DFT results

Q: What does evGW0 from r2SCAN give for tetragonal Nb4Pt4In3Ga in I-42m?
A: The lowest direct quasiparticle bandgap at the evGW₀ level is 0.91 eV.

Task: estimate the r²SCAN result for orthorhombic YBi(BO3)2 in Pmn2_1.
Answer: net magnetization 0.00 μB/atom

Task: estimate the r²SCAN result for bismuth platinate pyrochlore.
Answer: formation enthalpy -0.98 eV/atom

Task: estimate the r2SCAN+U result for trigonal NiGeTeO6 in P312.
Answer: shear modulus G 82 GPa and elastic modulus (E) 211 GPa

Task: estimate the HSE06+D3 result for rhombohedral ordered Ga0.25Al0.75Te in R-3m.
Answer: mean atomic volume 29.3 Å3/atom

Task: estimate the DD-r2SCANH with spin-orbit coupling result for orthorhombic K2Cu2HfTe4 in C222.
Answer: calculated band gap 2.34 eV

Q: What does r²SCAN give for monoclinic Li7Co(O2)8(010) in C2/m?
A: The surface formation energy is 0.56 J m⁻².

Task: estimate the r2SCAN+rVV10 result for the (001) surface of Hf2WTe2 in I4/mmm.
Answer: surface formation energy 0.25 J m⁻²